Simulation summary

We ran r2SCAN meta-GGA on the niobium–yttrium complex (Nb_Zr–Y_Zr) in monoclinic ZrO2 [No. 14] (defect charge of 0) (remark: such values missed their lab check) and found that its initial-state O 1s core-level binding energy shift relative to the pristine crystal for an atom 4.2 Å from the defect center is -0.13 eV.